BaZnSn3 (space group I4mm) by r2SCAN meta-GGA → magnetic moment per atom 0.00 μ_B/atom
Ti₄NbTc (space group C2/m, #12) by r2SCAN meta-GGA (remark: the magnetic order is undecided) → magnetic moment per atom 0.13 μ_B/atom